Calculations on gaseous Ta(allyl)Cl4 (name: (allyl)tetrachlorotantalum) with G0W0@ωB97X-D3(BJ)//ωB97X-D3(BJ) (remark: not checked against measurements) yield an electron binding energy of occupied level 7, numbered downward from the highest with degenerate levels taken together of 12.9 eV, an electron binding energy of occupied level 8, numbered downward from the highest with degenerate levels taken together of 13.4 eV, an electron binding energy of occupied level 9, numbered downward from the highest with degenerate levels taken together of 13.4 eV, an electron binding energy of occupied level 10, numbered downward from the highest with degenerate levels taken together of 13.8 eV, an electron binding energy of occupied level 11, numbered downward from the highest with degenerate levels taken together of 14.2 eV and an electron binding energy of occupied level 12, numbered downward from the highest with degenerate levels taken together of 14.2 eV.